{"formula": "diamond cubic elemental silicon", "sg": "Fd-3m, #227", "case": "arsenic-sulfur pair (As_Si–S_Si), charge 0, spin 1/2, about Cs symmetry, nucleus: Si with 4 Si at 2.36 to 2.37 Å, 5.88 Å from the atom with the most spin, mean of 2 alike", "xc": "hybrid DFT (HSE06)", "remark": "the cell is far too small for this state; the isotropic part lacks core polarization", "²⁹Si Fermi contact term [MHz]": -20.3, "axial spin-dipolar term b of the ²⁹Si A-tensor (A∥ = a_iso + 2b) [MHz]": -0.48}
{"formula": "4H-carborundum", "case": "phosphorus-titanium pair (P_C–Ti_Si), 4H polytype, charge 0, spin 1/2, on the quasi-cubic site of C and the quasi-cubic site of Si, about Cs symmetry, nucleus: Si with 3 C at 1.86 to 1.87 Å and 1 P at 2.15 Å, 3.76 Å from the atom with the most spin, mean of 2 alike", "xc": "PBEsol on HSE06 geometries", "remark": "not fully relaxed; the isotropic part lacks core polarization", "²⁹Si Fermi contact term [MHz]": -22.4, "axial spin-dipolar term b of the ²⁹Si A-tensor (A∥ = a_iso + 2b) [MHz]": -1.39}
{"formula": "Si2N2O", "sg": "Cmc21", "case": "vanadium (V, which isn't a vacancy) on Si's site, charge 0, spin 1/2, about C1 symmetry, nucleus: Si with 1 O at 1.62 Å and 3 N at 1.70 to 1.73 Å, 3.01 Å from the atom with the most spin", "xc": "DD-PBE0 on HSE06 geometries", "remark": "the isotropic part lacks core polarization", "²⁹Si Fermi contact term [MHz]": -9.69, "axial spin-dipolar term b of the ²⁹Si A-tensor (A∥ = a_iso + 2b) [MHz]": -1.33}
{"formula": "hexagonal lanthanum(III) oxide", "sg": "P-3m1, #164", "case": "silicon-vacancy pair (Si_La–V_La), charge -1, spin 1/2, about C1 symmetry, nucleus: Si with 4 O at 1.63 to 1.68 Å and 1 La at 3.25 Å, part of the defect, 3.85 Å from the atom with the most spin", "xc": "r²SCAN on HSE06 geometries", "remark": "this charge is never the stable one; the isotropic part lacks core polarization", "²⁹Si Fermi contact term [MHz]": 0.34, "axial spin-dipolar term b of the ²⁹Si A-tensor (A∥ = a_iso + 2b) [MHz]": -0.24}
{"formula": "zinc-blende SiGe", "sg": "F-43m", "case": "interstitial vanadium (V, which isn't a vacancy), an ordered alloy, charge +1, spin 2, about Td symmetry, nucleus: Si with 4 Ge at 2.40 Å, 4.62 Å from the atom with the most spin, mean of 12 alike", "xc": "hybrid DFT (HSE06)", "remark": "the ground state is unsure; a mean over unlike nuclei or directions; the isotropic part lacks core polarization", "²⁹Si Fermi contact term [MHz]": -2.48, "axial spin-dipolar term b of the ²⁹Si A-tensor (A∥ = a_iso + 2b) [MHz]": -0.10}
{"formula": "α-quartz silicon dioxide", "case": "gallium-gallium pair (Ga_Si–Ga_Si), charge -1, spin 1/2, about C1 symmetry, nucleus: Si with 4 O at 1.58 to 1.63 Å, 3.62 Å from the atom with the most spin", "xc": "PBEsol on HSE06 geometries", "remark": "the isotropic part lacks core polarization", "²⁹Si Fermi contact term [MHz]": 2.77, "axial spin-dipolar term b of the ²⁹Si A-tensor (A∥ = a_iso + 2b) [MHz]": -0.33}
{"formula": "wurtzite gallium(III) nitride", "sg": "P63mc, #186", "case": "lithium-silicon pair (Li_Ga–Si_Ga), charge 0, spin 1/2, about Cs symmetry, nucleus: Si with 4 N at 1.73 to 1.79 Å, part of the defect, 5.13 Å from the atom with the most spin", "xc": "PBEsol on HSE06 geometries", "remark": "the isotropic part lacks core polarization", "²⁹Si Fermi contact term [MHz]": 0.06, "axial spin-dipolar term b of the ²⁹Si A-tensor (A∥ = a_iso + 2b) [MHz]": -0.15}
{"formula": "theta-Al2O3", "sg": "C2/m", "case": "Hf on Al's site next to Si on Al's site, charge -1, spin 1/2, on the Al site with 4 O at a mean 1.77 Å and the Al site with 6 O at a mean 1.93 Å, about Cs symmetry, nucleus: Si with 4 O at 1.68 to 2.11 Å, part of the defect, 2.63 Å from the atom with the most spin", "xc": "hybrid DFT (HSE06)", "remark": "the isotropic part lacks core polarization", "²⁹Si Fermi contact term [MHz]": -16.0, "axial spin-dipolar term b of the ²⁹Si A-tensor (A∥ = a_iso + 2b) [MHz]": -1.04}
{"formula": "ferroelectric orthorhombic hafnium dioxide", "case": "lanthanum-silicon pair (La_Hf–Si_Hf), charge 0, spin 1/2, about C1 symmetry, nucleus: Si with 4 O at 1.66 to 1.70 Å, part of the defect, 3.01 Å from the atom with the most spin", "xc": "DD-PBE0 on HSE06 geometries", "remark": "a lower, rearranged state exists; the electron may be partly the host's own; the isotropic part lacks core polarization", "²⁹Si Fermi contact term [MHz]": 11.8, "axial spin-dipolar term b of the ²⁹Si A-tensor (A∥ = a_iso + 2b) [MHz]": -0.42}
{"formula": "zircon (ZrSiO4)", "case": "vacancy-hydrogen pair (V_O–H_i), charge -2, spin 1/2, about C1 symmetry, nucleus: Si with 3 O at 1.70 to 1.72 Å, 2.75 Å from the atom with the most spin", "xc": "hybrid DFT (HSE06)", "remark": "the isotropic part lacks core polarization", "²⁹Si Fermi contact term [MHz]": 60.1, "axial spin-dipolar term b of the ²⁹Si A-tensor (A∥ = a_iso + 2b) [MHz]": -4.56}
{"formula": "ordered Hf0.5Zr0.5O2", "sg": "Pc, #7", "case": "silicon-tungsten pair (Si_Hf–W_Hf), polar orthorhombic phase, Hf and Zr in alternate (001) planes, charge +1, spin 1/2, about C1 symmetry, nucleus: Si with 4 O at 1.64 to 1.69 Å, part of the defect, 4.15 Å from the atom with the most spin", "xc": "DD-PBE0 on HSE06 geometries", "remark": "the isotropic part lacks core polarization", "²⁹Si Fermi contact term [MHz]": -0.04, "axial spin-dipolar term b of the ²⁹Si A-tensor (A∥ = a_iso + 2b) [MHz]": -0.21}
{"formula": "β-trisilicon tetranitride", "case": "rhenium replacing silicon, charge +1, spin 1, about Cs symmetry, nucleus: Si with 4 N at 1.73 to 1.76 Å, 3.25 Å from the atom with the most spin, mean of 2 alike", "xc": "hybrid DFT (HSE06)", "remark": "the isotropic part lacks core polarization", "²⁹Si Fermi contact term [MHz]": -14.8, "axial spin-dipolar term b of the ²⁹Si A-tensor (A∥ = a_iso + 2b) [MHz]": -1.36}
{"formula": "zircon-type hafnium orthosilicate", "case": "nitrogen-nitrogen pair (N_O–N_O), charge +1, spin 1/2, about C1 symmetry, nucleus: Si with 3 O at 1.62 Å and 1 N at 1.76 Å, 2.56 Å from the atom with the most spin", "xc": "DD-PBE0 on HSE06 geometries", "remark": "a lower, rearranged state exists; the isotropic part lacks core polarization", "²⁹Si Fermi contact term [MHz]": -62.7, "axial spin-dipolar term b of the ²⁹Si A-tensor (A∥ = a_iso + 2b) [MHz]": -6.68}